LAK on r²SCAN geometries predicts that a Zn atom (neighbours O at 1.86, 1.93 and 1.96 Å; nearest metal Zn at 2.85 Å; 3.99 Å from the defect) at interstitial H (charge +1; as a hydroxyl; nearest metals Zn at 2.3 Å, Zn at 2.4 Å, Zn at 2.4 Å, Zn at 2.5 Å and Zn at 2.9 Å) in amorphous In-Zn-O with In:Zn = 1:5 (remark: such values missed their lab check; a learned potential made the glass; includes a lasting rearrangement of the glass) has a ⁶⁷Zn C_Q of 51.2 MHz and an asymmetry parameter η of the electric field gradient tensor of 0.39.

RPBE//rev-vdW-DF2 predicts that Rh(CH2CHCH2)(CO)2 adsorbed on Si-terminated MnP-type RhSi(011) (axes b < a < c) (remark: the same calculation in rev-vdW-DF2 missed its lab check on binding energies) has an adsorption free energy in the harmonic approximation at 200 °C and 10 Pa of 0.51 eV, an adsorption free energy in the harmonic approximation at 300 °C and 10 Pa of 0.82 eV and an adsorption free energy in the harmonic approximation at 400 °C and 10 Pa of 1.13 eV.

HISS gives H interstitial near the amorphous Al2O3/amorphous InGaZnO4 interface (depth of 0.4 Å in amorphous InGaZnO4 from interface 2, 1 O neighbor(s) in charge state +1, 1 In neighbor(s) in charge state -1) (remark: one site in one model; one charge is only metastable; the glass itself may hold the carrier; its depth differs with its charge; the same calculation in HSE06 missed its lab check) a (+1/-1) charge transition level above the a-InGaZnO4 VBM of 4.13 eV.

rev-vdW-DF2//r²SCAN+rVV10 predicts that BuSH adsorbed on α-cristobalite SiO2(101) with 2.4 OSiMe3 and 2.4 OH per nm² (coverage 0.61 × 10¹⁴ cm⁻², molecular state) (remark: not checked against measurements; distant slab atoms move, so it may depend on the cell's size; one of several forms of this termination) has a ΔE_ads (negative means binding) of -0.54 eV.

DFT (r2SCAN) gives the (221) twin grain boundary in MnP-structure NiSi (remark: not checked against measurements; a lower structure may exist; the cut leaves faces that lie above the crystal's plain ones) a work of separation of the interface of 2.89 J/m².

ωB97X-D3(BJ) predicts that the gas-phase silylation TS for Co(CH2CHCH2)(CO)3 + Si2H6 → Co(SiH3)(CO)3 + SiH3CH2CHCH2 (singlet PES) has a Si···C separation in the nascent bond of 2.09 Å and a Mayer bond order (MBO) of the Si–C bond being formed of 0.66.

DFT (PBEsol) predicts that AlN [P63mc] (wurtzite structure, in shear on (10-10) along [-12-10], other stresses relaxed) has a Cauchy shear stress at 1.4% shear strain of 1.70 GPa, a Cauchy shear stress at 3.5% shear strain of 4.20 GPa, a Cauchy shear stress at 7% shear strain of 8.16 GPa, a Cauchy shear stress at 10.5% shear strain of 11.5 GPa, a Cauchy shear stress at 14% shear strain of 14.2 GPa and a Cauchy shear stress at 17.5% shear strain of 16.0 GPa.

ωB97X-D3(BJ) gives gaseous HfCl2Br (name: bromodichlorohafnium) a distance from central Hf to ligand Cl of 2.324 Å, an internuclear separation R(Hf–Br) of 2.471 Å, a θ_Br-Hf-Cl of 120 ° and a θ(Cl–Hf–Cl) of 120 °.

optB88-vdW//rev-vdW-DF2 gives the surface reaction AlH(CH3)2Cl(ads) + Rh(PF3)2(ads) → Al(CH3)2Cl(ads) + RhH(PF3)2(ads) on Al/Rh-terminated RhAl(110) (remark: this method puts whole depositions too far uphill; a bond is so stretched that an adsorbate may be little more than its pieces) a ΔE_r (each adsorbed species calculated separately) of 0.24 eV.

DD-PBE0 gives one added water molecule (whole or as two hydroxyls) in amorphous Ga-Zn oxide (Ga:Zn = 1:2) (at a site beside a void where it rests at charge 0 as two hydroxyls, with O bonded to Ga at 1.90 Å, Zn at 2.02 Å, Zn at 2.43 Å, and O bonded to Zn at 1.96 Å, Zn at 1.97 Å, Fermi level at the conduction band minimum, against water vapour) (remark: a learned potential made the glass; not checked against measurements, and a related check on crystals missed; without dispersion; one site in one model) an E_form, charge state 0 of -0.60 eV.

DFT (r2SCAN) predicts that an O atom (of a hydroxyl; neighbours Ga at 1.89 Å (which has 5 O), In at 2.18 Å (5 O); H at 0.976 Å; 0.98 Å from the defect) at interstitial H (charge -1; as a hydroxyl; nearest metals Zn at 2.3 Å, Ga at 2.4 Å, In at 2.6 Å, In at 2.6 Å and In at 2.9 Å) in amorphous mixed oxide of indium, gallium and zinc in the atomic proportions 10:1:1 (remark: not checked against measurements; a learned potential made the glass; it may ionize in a larger cell; metals trap two of the electrons, and in HSE06 such forms are almost never as stable as charge +1; includes a lasting rearrangement of the glass; without the cell's charged background, about 0.2 eV higher per unit of positive charge; with the core hole its sign may differ) has an O 1s binding energy shift without final-state effects, relative to the O average in the defect-free film of 1.03 eV and an initial-state ΔBE(O 1s) vs. the same atom without the defect of 1.44 eV.

transition-state theory on optB88-vdW//r²SCAN+rVV10 gives the reaction [C4H9S]* + MoCl5 → Cl* + [C4H9S]MoCl4 at a full inhibitor layer of butanethiol (bound by BuSH + OH* → C4H9S* + H2O; 4.1 per nm²), less one molecule per cell, on amorphous MoO3 with 4.1 OH per nm² (a model of molybdenum's native oxide) (1.46 nm² cell, gas at 10 Pa) (remark: not checked against measurements; one patch of a glass that a learned potential made; with estimated vibrations) a log10 k_fwd (k_fwd in s⁻¹, adsorbed reactant) at 400 °C of 7.7.